DFT results

When Ag2ZnSnTe2S2 (space group #42) is calculated with r2SCAN+rVV10, the bulk elastic modulus is 54 GPa.